DFT results

Compound & System & Theory & Remark & Infrared intensity (per cell, field normal to the surface) [km/mol] \\
\hline
α-cristobalite SiO2(101) with 4.9 single silanols per nm² & band of the O-H stretch of hydrogen-bonded OH bonded to Si (one mode per cell) at the reacting site before the step O-MoCl4* + H2O → O-MoCl3(OH)* + HCl (earlier: MoCl5 binds at O-H and loses Cl as HCl), 1.6 nm² cell & r2SCAN+rVV10 & not checked against measurements & 120 \\